PdPt₆Al (P4/mmm, No. 123) by r²SCAN -> dNN(Pt–Al) 2.72 Å, dNN(Pt–Pt) 2.72 Å, dNN(Pd–Pt) 2.77 Å
IrPd4Zn5 (P4/mmm) by r²SCAN -> theoretical band-gap energy 0.00 eV
Pd2BiSb (Pbcm) by HSE06 -> theoretical Eg (with SOC) 0.00 eV
Mn₂Rh₅ZnB₂ (P4/mbm, No. 127) by r²SCAN -> dNN(Rh–B) 2.12 Å, dNN(Rh–Zn) 2.55 Å, dNN(Mn–B) 2.56 Å
NiRu2Ir3 (P21/m) by r²SCAN -> nickel electric field gradient (Vzz) 1.78 ×10²¹ V/m², Ni quadrupolar asymmetry parameter ηQ 0.49, magnitude of e²qQ/h at the Ni site 6.97 MHz, maximum nickel nuclear quadrupole resonance (NQR) frequency 3.62 MHz
Fe₂CoAuN (P4/mmm, No. 123) by r²SCAN -> number of 2p electrons per nitrogen atom in filled states 4.4, normalized first moment of the occupied N 2p projected density of states about EF -6.54 eV
Sr₂Pt₃AgAs₄ (P4̄m2, No. 115) by r²SCAN -> number of 4p electrons per arsenic atom in filled states 3.8, normalized first moment of the occupied As 4p projected density of states about EF -3.82 eV
Ba₂Rh₁₂Si₇ (P6̄, No. 174) by r²SCAN -> interband contribution to ε2 at 0.5 eV 71, interband contribution to ε2 at 0.75 eV 44, interband contribution to ε2 at 1 eV 40, interband contribution to ε2 at 1.25 eV 37, interband contribution to ε2 at 1.5 eV 29, interband contribution to ε2 at 2 eV 22
LiTl₂CrBr₆ (P2₁/c, No. 14) by r2SCAN+U+rVV10 -> chromium electric field gradient (Vzz) -0.085 ×10²¹ V/m², Cr quadrupolar asymmetry parameter ηQ 0.32, magnitude of e²qQ/h at the Cr site 0.308 MHz, maximum chromium nuclear quadrupole resonance (NQR) frequency 0.156 MHz
Cs₂KIn₃F₁₂ (R3̄m, No. 166) by r²SCAN -> hole eff. mass (ab plane) 15 mₑ, hole effective mass along c 7.5 mₑ
PdAl₂Cl₈ (P2₁/c, No. 14) by r2SCAN+rVV10 shifted to the HSE06 gap -> principal refractive index at 589 nm (axis inclined 36° to c) 1.70, nb(589 nm) 1.82, principal refractive index at 589 nm (42° from a) 1.83
KAuH₃ (I4/mmm, No. 139) by r2SCAN shifted to the HSE06 gap -> theoretical onset energy in excess of the band gap Eg 0.03 eV, direct absorption onset at α = 10 μm⁻¹ 2.56 eV, absorption coefficient at 589 nm from direct transitions 0.00 per μm, maximum theoretical PV efficiency for a 0.5-micrometer-thick absorber (direct absorption only) 12.4 %
CsNa3Li12Ge4O16 (I4/m) by r2SCAN shifted to the HSE06 gap -> direct absorption onset at α = 1 μm⁻¹ 6.08 eV, theoretical onset energy in excess of the band gap Eg 0.30 eV, direct absorption onset at α = 10 μm⁻¹ 6.50 eV, absorption coefficient at 589 nm from direct transitions 0.00 per μm, maximum theoretical PV efficiency for a 0.5-micrometer-thick absorber (direct absorption only) 0.0 %
Ti₆ZnIn (P4/mmm, No. 123) by r²SCAN -> volume per atom 17.1 Å³ per atom
C₂₀H₄₀CoN₄O₁₂ (P1̄, No. 2) by r2SCAN+rVV10 -> elastic tensor component C11 17.8 GPa, elastic tensor component C12 8.6 GPa, elastic tensor component C13 7.2 GPa, elastic tensor component C22 24.4 GPa, elastic tensor component C23 2.4 GPa, elastic tensor component C33 50.6 GPa
Yb₂Ti(BO₃)₂ (C2/m, No. 12) by r2SCAN+U -> electron effective mass 1.10 mₑ
Cd₂PaPuO₈ (Cmmm, No. 65) by r²SCAN -> separation of the two highest valence bands in the VBM spin channel 0.10 eV
Ba2Pt6AlSi (R-3m) by r²SCAN -> number of 5p electrons per barium atom in filled states 6.0, normalized first moment of the occupied Ba 5p projected density of states about EF -13.54 eV, number of 5d electrons per platinum atom in filled states 9.2, normalized first moment of the occupied Pt 5d projected density of states about EF -3.26 eV, number of 3p electrons per aluminum atom in filled states 2.4, normalized first moment of the occupied Al 3p projected density of states about EF -3.36 eV
C₁₆H₁₄ (C2/c, No. 15) by r2SCAN+rVV10 shifted to the HSE06 gap -> nb(589 nm) 1.74, principal refractive index at 589 nm (axis inclined 37° to c) 1.74, principal refractive index at 589 nm (27° from a) 1.76
Na₂Pb₃HfS₆ (C2/m, No. 12) by r2SCAN shifted to the HSE06 gap+SOC -> nb(589 nm) 3.17, principal refractive index at 589 nm (9° from a) 3.26, refractive index at 589 nm for light polarized nearly perpendicular to the ab plane 3.57
PrMnGeO₅ (P1̄, No. 2) by r2SCAN+U -> elastic tensor component C24 13.8 GPa, elastic tensor component C25 2.1 GPa, elastic tensor component C26 -5.2 GPa, elastic tensor component C34 -17.4 GPa, elastic tensor component C35 -24.3 GPa, elastic tensor component C36 -3.5 GPa
Sr₂IrPtZn₆ (Fm3̄m, No. 225) by r²SCAN -> unscreened free-carrier plasma energy ħω_p 4.01 eV, position of the lowest plasmon resonance 12.30 eV, solar-weighted absorptance of an optically thick sample 61 %, visible transmittance T_vis at a film thickness of 10 nm 43 %, average imaginary part of the interband relative permittivity (800–2500 nm) 4.0
GaTeSe2 (P1) by r2SCAN+rVV10 -> elastic tensor component C45 -2.4 GPa, elastic tensor component C46 -2.1 GPa, elastic tensor component C56 2.1 GPa
C₈H₁₅F₆N₂P (P2₁/m, No. 11) by r2SCAN+rVV10 shifted to the HSE06 gap -> refractive index extrapolated to infinite wavelength 1.53, high-frequency relative permittivity 2.33, n at 589 nm 1.54, optical birefringence (λ → ∞) 0.127, Δn at 589 nm 0.137, V-number 56